Crystal & Symmetry & Case & Theory & Remark & Substitution energy [eV] \\
\hline
hafnium disilicide (HfSi$_2$) & C2/c, no. 15 & Nb-for-Hf substitution, site fraction 1/10 & optPBE-vdW & doubtful: it includes the strain energy of another functional's geometry & 0.65 \\
La$_4$CuO$_7$ & C2/m, no. 12 & Ba-for-La substitution (8-fold site), site fraction 1/12 & PET-MAD-S 1.6 (machine-learned potential) & - & 3.07 \\
Cd$_5$Zn$_2$Se$_7$ & Cm, no. 8 & S-for-Se substitution (site 1 of 7), site fraction 1/21 & PET-OMat-S+D3(BJ) (machine-learned potential) & - & -0.30 \\
MgZn$_6$S$_7$ & R3m, no. 160 & N-for-S substitution (site 7 of 7), site fraction 1/21 & DFT (r2SCAN) & - & 3.30 \\
LaNiAl & P2$_1$/c, no. 14 & Si-for-Al substitution, site fraction 1/8 & DFT-PBEsol & - & -0.80 \\
In$_2$GaP$_2$As & Cm, no. 8 & Pb-for-In substitution (next to 1 As and 3 P), site fraction 1/12 & DFT (r2SCAN) & - & 1.69 \\
Au2Zn2In & I4/mmm & Pb substituting for In, 1 in 5 & PET-OMAD-S (machine-learned potential) & - & 0.03 \\
Al6PAsSb4 & P1 & Sn substituting for Al (site 6 of 6), 1 in 24 & PET-OMat-S (machine-learned potential) & - & 1.00 \\
Pd$_2$Au$_5$Zn & Pbam, no. 55 & Ni-for-Au substitution (site 3 of 3), site fraction 1/20 & MACE-MPA-0 (machine-learned potential) & - & 0.42 \\
LaYAgZn & P4mm & Zr substituting for Y, 1 in 8 & hybrid DFT (HSE06) & - & 0.89 \\
MgTa$_2$S$_4$ & Imm2, no. 44 & N-for-S substitution (4-fold site), site fraction 1/20 & DFT (r2SCAN) & - & 0.85 \\
CaTaAs$_2$ & R-3m, no. 166 & P-for-As substitution, site fraction 1/14 & SevenNet-l3i5 (machine-learned potential) & - & -0.65 \\
β-molybdenum digermanide & I4/mmm, no. 139 & Sb-for-Ge substitution, site fraction 1/18 & vdW-DF3-opt1 & doubtful: it includes the strain energy of another functional's geometry & 0.98 \\
MnPd$_9$Au$_2$ & P4/mmm, no. 123 & Ag-for-Au substitution, site fraction 1/4 & SevenNet-l3i5 (machine-learned potential) & - & 0.08 \\
Cu$_3$TaSe$_2$Te$_2$ & Cmm2, no. 35 & Zn-for-Cu substitution (site 2 of 2), site fraction 1/12 & PET-OMAD-S (machine-learned potential) & - & -0.18 \\
Sc$_3$In$_2$Te$_6$ & C2/m, no. 12 & Bi-for-In substitution, site fraction 1/6 & SOGGA11 & doubtful: it includes the strain energy of another functional's geometry & 0.75 \\
aluminium diboride (AlB$_2$) & P6/mmm, no. 191 & Ge-for-Al substitution, site fraction 1/8 & DFT-PBEsol & - & 2.22 \\
Ti$_2$Mo$_2$Ru & I4/mmm, no. 139 & Zr-for-Ti substitution, site fraction 1/10 & r2SCAN+D3(BJ)-ATM & - & 0.49 \\
spinel magnesium orthogermanate & - & In-for-Ge substitution, site fraction 1/8 & DFT-PBEsol & - & 3.21 \\
ZrRh$_2$Cu & P4/mmm, no. 123 & Pt-for-Cu substitution, site fraction 1/8 & optPBE-vdW & doubtful: it includes the strain energy of another functional's geometry & -0.70 \\
Sc3GaCN & P-3m1 & Cd substituting for Ga, 1 in 6 & BEEF-vdW & doubtful: it includes the strain energy of another functional's geometry & 0.49 \\
WMoS2Te2 & P21/m & Sc substituting for Mo, 1 in 4 & vdW-DF3-opt2 & doubtful: it includes the strain energy of another functional's geometry & -1.37 \\
Sr$_5$InGa$_5$ & P-6m2, no. 187 & La-for-Sr substitution (5-fold site), site fraction 1/15 & SevenNet-l3i5 (machine-learned potential) & - & -0.30 \\
Mg6Pt5Au & P2/m & Sn substituting for Mg (next to 2 Au, 4 Mg and 6 Pt), 1 in 12 & MACE-MPA-0 (machine-learned potential) & - & 0.86 \\
C15 TiCr$_2$ & - & Nb-for-Ti substitution, site fraction 1/8 & DFT-PBEsol & - & 0.05 \\
zinc aluminate spinel & - & Be-for-Al substitution, site fraction 1/8 & SevenNet-0 (machine-learned potential) & - & 3.91 \\
calcium sulphate (CaSO$_4$) & I4$_1$/a, no. 88 & In-for-Ca substitution, site fraction 1/8 & DFT-PBEsol & - & 6.05 \\
ReMo3Se8 & Imm2, no. 44 & phosphorus replacing selenium (site 4 of 4), on 1 of 16 sublattice sites & mBEEF & doubtful: it includes the strain energy of another functional's geometry & -0.16 \\
AgNCO & P21/m & Hg substituting for Ag, 1 in 8 & PET-OMat-S+D3(BJ) (machine-learned potential) & - & 0.61 \\
Sc4Cu2GaAl & R-3m & Pb substituting for Al, 1 in 4 & r2SCAN+SOC & doubtful: it includes the strain energy of another functional's geometry & -0.01 \\
Cs$_4$AuHCl$_2$ & P2/m, no. 10 & I-for-Cl substitution (site 1 of 2), site fraction 1/8 & optB86b-vdW & doubtful: it includes the strain energy of another functional's geometry & 0.63 \\
trimanganese silicide (Mn$_3$Si) & Fm-3m, no. 225 & Pt-for-Si substitution, site fraction 1/8 & DFT-PBEsol & doubtful & 2.33 \\